First-principles data

H/Si(100)-(2×1) with H-Si-Si-H dimers, etch step (*Si)2(*SiH)Si• + CH3Cl(g) → (*Si)2(*SiH)SiCl + CH3(g) (the dangling bond taking Cl from CH3Cl), computational cell spanning 1.18 nm² in the surface plane by RPBE//r2SCAN+rVV10 (remark: not checked against measurements) -> energy of adsorption before reaction (negative = favourable) 0.16 eV, net energy change from isolated reactants to isolated products -0.29 eV, ΔE (separated reactants → adsorbed products) -0.26 eV, desorption energy of the gas-phase product -0.03 eV
Nb5B6 [Cmmm], orientation-averaged, single crystal, totally diffuse boundaries (p = 0), setting with a < b by PBEsol + a Boltzmann size-effect model (remark: not checked against measurements; its bulk resistivity comes from a calculation that missed its lab check) -> 295 K resistivity of a 5 nm-thick film 23.0 uOhm cm, 295 K resistivity of a 10 nm-thick film 17.2 uOhm cm, 295 K resistivity of a 20 nm-thick film 14.1 uOhm cm, 295 K resistivity of a 50 nm-thick film 12.3 uOhm cm
fragmentation of surface-bound Ta(CH3)3Cl2 into Ta(CH3)2Cl2 and CH3 adsorbates on Al-terminated Al3Ta(110) after preadsorption of 17.2 × 10¹⁴ H atoms/cm², 1.4 nm² of surface per periodic cell by r2SCAN+rVV10//rev-vdW-DF2 (remark: the same calculation in rev-vdW-DF2 missed its lab check on clean surfaces' barriers; the surface itself rearranges; the layer rearranges into a higher form than its reference, and a lower one may exist; the search may have missed a lower arrangement of the layer; may include a further rebuilding of the surface; any barrier to entering the layer is left out; only an estimate, as no saddle converged; DFT didn't follow the whole path) -> ETS relative to the gas-phase reactant 0.23 eV
fourth intermediate in the aqueous cleavage of the Si-N bond of SiF3-NHCH3 (a cluster model of SiCN) by water (helped by H3PO4), 3 further explicit waters, etchant at 1 mol/L, associative path; at this point: adduct by ωB97M-V/SMD//B3LYP-D4 -> Si-N WBO (bond to leaving group) 0.47, intrinsic atomic orbital (IAO) charge on the Si center 2.01 e, IAO charge q(N) of the leaving atom -0.64 e, Wiberg bond order (WBO) of the new silicon–oxygen bond 0.70
gaseous Zn(SiCl3)Cl, name: chloro(trichlorosilyl)zinc by G0W0@ωB97X-D3(BJ)//ωB97X-D3(BJ) -> binding energy of occupied level 1, counted from the highest, with levels of like energy grouped 10.7 eV
polar orthorhombic (Pca21) HfO2 with Ba on 3.12% of the cation sites and W on 3.12% of the cation sites, stress-free, one quasi-random Hf30BaWO64 cell, uniform polarization reversal with the polar and spacer layers swapping roles by r2SCAN+rVV10 -> volume per cation site at the transition state 35.32 Å^3, calculated energy band gap (at the transition state) 3.2 eV
Sr and Ge co-doped wurtzite GaN (4.17% and 4.17% of cation sites, respectively), zero stress, one Ga44Sr2Ge2N48 special quasirandom structure (SQS) by r2SCAN+rVV10 -> effective coordination of Ga atoms 4.0, mean bond length at Ga sites 1.948 angstrom, effective coordination of Sr atoms 4.0, mean bond length at Sr sites 2.353 angstrom, effective coordination of Ge atoms 4.0, mean bond length at Ge sites 1.880 angstrom
SiO2(101) (α-cristobalite, 4.9 OCH3/nm²), band of the O-C stretch of CH3 bonded to O (mixed with the Si-O stretch of O bonded to C and Si; 8 modes per cell), cell covering 1.6 square nanometres by rev-vdW-DF2 (remark: not checked against measurements) -> IR band intensity per simulation cell (electric field along the surface normal) 520 km/mol
the aqueous oxidation of the Zn-S bond of Zn(OH)(H2O)2-SH (a cluster model of ZnS) by H2O2, 3 further explicit waters, etchant at 1 mol/L, multistep oxidation by ωB97M-V/SMD//B3LYP-D4 (remark: this method missed its lab check; probably too high, as this functional overestimates saddles with a long O-O bond; includes the metal's uptake of water; the metal may hold too few waters) -> Gibbs energy of the second transition state relative to the separated reactants (Zn-O forms, S-O forms, Zn-S breaks, O-O breaks and H transfer, 25 °C) 122.3 kJ/mol
uncovered (0001) face of ruthenium, band of the C-H stretch of CH bonded to two C (one mode per cell) at the reacting site before the step C5H5* + H* → CpH (earlier: CpH dissociates at a bond to H), cell covering 1.0 square nanometres by DFT-PBEsol -> mean internuclear distance r of the bonds taking part in the stretch 1.111 angstrom
gas-phase abstraction NbH3Cp2 + CH3 → NbH2Cp2 + CH4 by ωB97X-D3(BJ) -> internuclear separation of the reacting Nb–H bond in the first reactant 1.74 angstrom, Mayer bond order in reactant 1 of the Nb–H bond involved in the reaction 0.85, net charge on the Nb atom in reactant 1 by Hirshfeld partitioning 0.41 e
SiH2(NHtBu)2 adsorbed on bare TiN(111), ending in Ti, coverage 0.68 per nm², reacted: split into SiC8H21N2 (on Ti) and H (on Ti), 1 Si-H bond opened by vdW-DF2 (remark: the same calculation in r2SCAN+rVV10 missed its lab check; other products may be lower) -> E_ads for reactive adsorption from the gas phase (negative if exothermic) -3.20 eV
WF6 adsorbed on hydroxylated monoclinic ZrO2(001), with 7.5 bridging OH per nm², coverage 0.93 per nm², reacted: split into WOF5 (with O from the surface, on Zr) and F (on Zr), 1 W-F bond opened by ωB97M-V//r2SCAN+rVV10 (remark: not checked against measurements; other products may be lower) -> E_ads for reactive adsorption from the gas phase (negative if exothermic) -2.05 eV
otherwise H-covered Ge(111), reaction Cl* + H* → HCl(g) (recombinative desorption) at two neighbouring top atoms (Ge-Cl and Sn-H), 1.25 nm² cell by RPBE//r2SCAN+rVV10 (remark: r2SCAN+rVV10 missed its lab check on barriers; no saddle was found) -> forward reaction barrier, Ea,fwd 1.21 eV
the gas-phase insertion TiCl4 + SiHCl → Ti(SiHCl2)Cl3 by ωB97X-D3(BJ) -> internuclear separation of the reacting Ti–Cl bond in the first reactant 2.16 angstrom, Mayer bond order in reactant 1 of the Ti–Cl bond involved in the reaction 1.20, net charge on the Ti atom in reactant 1 by Hirshfeld partitioning 0.42 e
IrSi [Pnma], Ca impurity, chemical-potential range limited by precipitation of the pure elements or by vacancies forming spontaneously, without other compounds as competing phases by DFT (r2SCAN) (remark: this method missed its lab check; may not be converged with the cell's size; this route is in doubt) -> equilibrium Ea for Si-vacancy-assisted diffusion from the ground-state site, Ir-rich 2.44 eV, activation energy for Si-vacancy-mediated diffusion at equilibrium under Si-rich conditions, referenced to the most stable site 6.19 eV